Calculated properties

amorphous Si3N4 with 4.3 NH2 and 4.3 NH per nm², Mo(CO)6 adsorbed on a full inhibitor layer of pivalic acid (bound by tBuCOOH + NH2* → C5H9O2* + NH3; 3.4 per nm²), 1.16 nm² cell / transition-state theory on ωB97M-V//r²SCAN+rVV10 (remark: not checked against measurements; one patch of a glass that a learned potential made; the slab has a lower form; with estimated vibrations) / log10 k_des (k_des in s⁻¹) for desorption of the intact molecule at 150 °C: 12.8
a-SiO2 (4.1 OH/nm²), tricarbonyl(trimethylenemethane)ruthenium adsorbed on a full inhibitor layer of (dimethylamino)trimethylsilane (bound by SiMe3(NMe2) + H* → SiC3H9* + C2H7N; 2.8 per nm²), 1.45 nm² of surface per supercell / transition-state theory on r²SCAN+rVV10 (remark: not checked against measurements; one patch of a glass that a learned potential made; the slab has a lower form; with estimated vibrations) / log10 k_des (k_des in s⁻¹) for desorption of the intact molecule at 150 °C: 12.6
bare Ru(0001) surface, full inhibitor layer of pyridine (bound by pyridine → pyridine*), supercell area 1.57 nm², surface density 2.5 molecules per nm² / transition-state theory on rev-vdW-DF2//r²SCAN+rVV10 (remark: r2SCAN+rVV10 missed its lab check on layers' densities and losses) / log10 k_des (k_des in s⁻¹) for desorption of the intact molecule at 150 °C: -4.8 / log10 k_des (k_des in s⁻¹) for desorption of the intact molecule at 250 °C: -0.4 / log10 k_des (k_des in s⁻¹) for desorption of the intact molecule at 350 °C: 2.5 / log10 k_des (k_des in s⁻¹) for desorption of the intact molecule at 450 °C: 4.6
bare W(110) surface, H2 adsorbed on a full inhibitor layer of trimethoxy(propyl)silane (bound by Si(nPr)(OMe)3 → SiC5H13O2* + CH2O* + ½ H2; 2.0 per nm²), 1.48 nm² of surface per supercell / transition-state theory on optB88-vdW//r²SCAN+rVV10 (remark: r2SCAN+rVV10 missed its lab check on layers' densities and losses; the reference surface relaxed to a lower form) / log10 k_des (k_des in s⁻¹) for desorption of the intact molecule at 150 °C: 11.8 / log10 k_des (k_des in s⁻¹) for desorption of the intact molecule at 250 °C: 11.7 / log10 k_des (k_des in s⁻¹) for desorption of the intact molecule at 350 °C: 11.7 / log10 k_des (k_des in s⁻¹) for desorption of the intact molecule at 450 °C: 11.7
amorphous Al2O3 with 7.2 F per nm², full inhibitor layer of aniline (bound by aniline → aniline*), 1.11 nm² cell, 0.9 molecules per nm² / transition-state theory on HSE06-D3(BJ)//r²SCAN+rVV10 (remark: r2SCAN+rVV10 missed its lab check on layers' densities and losses; one more molecule would fit; one patch of a glass that a learned potential made; the slab has a lower form) / log10 k_des (k_des in s⁻¹) for desorption of the intact molecule at 150 °C: -5.3 / log10 k_des (k_des in s⁻¹) for desorption of the intact molecule at 250 °C: -0.8 / log10 k_des (k_des in s⁻¹) for desorption of the intact molecule at 350 °C: 2.2 / log10 k_des (k_des in s⁻¹) for desorption of the intact molecule at 450 °C: 4.4